orthorhombic SrFeZr2N4 in Cmcm, no. 63 was studied in r²SCAN, where its plasma frequency equals 1.90 eV, its rms Fermi velocity equals 2.57 ×10⁵ m/s, its resistivity times mean free path equals 37.7 ×10⁻¹⁶ Ω m², its lowest plasma frequency equals 1.30 eV, its highest plasma frequency equals 2.32 eV and its resistivity times mean free path along best axis equals 28.6 ×10⁻¹⁶ Ω m². tetragonal Sc5Ni2Pt in I4/mcm, no. 140 was studied in r²SCAN, where its plasma frequency equals 2.07 eV, its rms Fermi velocity equals 1.70 ×10⁵ m/s, its resistivity times mean free path equals 21.3 ×10⁻¹⁶ Ω m², its lowest plasma frequency equals 1.75 eV, its highest plasma frequency equals 2.21 eV and its resistivity times mean free path along best axis equals 19.0 ×10⁻¹⁶ Ω m².